DFT results

Task: estimate the PBE+D3(BJ) result for an ultrathin sheet of ordered Sb₂Se₀.₅Te₂.₅ (P2/m, #10) (1L nanosheet).
Answer: mean electron mass 0.10 electron masses

Q: What does LDA+SOC give for a sheet of In2TeSe (P63mc) (2 layers)?
A: The mean electron mass is 0.13 electron masses.

Task: estimate the DFT-LDA result for Mg₂GeSnN₄ (Pc, #7).
Answer: mean electron mass 0.21 electron masses

Q: What does DFT (PBEsol) give for scandium orthotantalate (Pc, #7)?
A: The mean electron mass is 1.22 electron masses.